Calculated properties

| crystal | space group | method | volume [Å³/atom] |
|---|---|---|---|
| TlPa3O8 | R-3m | PBEsol | 15 |